Calculated properties

formula  symmetry  case  method  result  measured
Bi2Ba5OTe  #123  I substituting for Te, 1 in 4  DFT (r2SCAN)  cell length a 5.256 angstrom; unit cell dimension c 12.91 angstrom; doped-site bond distance d_avg, averaged over the 6 nearest neighbours 3.726 angstrom; atomic volume change ΔΩ/Ω0 0.012 %  -
In6CuSb2  #189  -  DFT (r2SCAN)  cell length a 7.840 angstrom; unit cell dimension c 4.318 angstrom; mass per unit volume 7.194 g cm⁻³; mean nearest-neighbor separation 2.916 angstrom; closest atom–atom distance 2.844 angstrom  -
cubic K2GeF6  -  -  hybrid DFT (HSE06)  cell length a 8.329 angstrom; mass per unit volume 3.044 g cm⁻³; mean nearest-neighbor separation 2.057 angstrom; closest atom–atom distance 1.800 angstrom  a = 8.357 Å (cubic), density = 3.01 g/cm³ (cubic)
AlB2-type YB2  -  Pb substituting for Y, 1 in 8  DFT (r2SCAN)  cell length a 3.260 angstrom; unit cell dimension c 3.970 angstrom; doped-site bond distance d_avg, averaged over the 12 nearest neighbours 2.817 angstrom; atomic volume change ΔΩ/Ω0 0.318 %  -